Calculated properties

příbramite (CuSbSe₂) (Pnma, #62), vacancy on the Se sublattice, 4c site (0.12, 0.25, 0.32) / DD-RSH-CAM (remark: further charges may be stable) / transition level above valence band (+2/0) 0.59 eV / transition level below conduction band (+2/0) 0.72 eV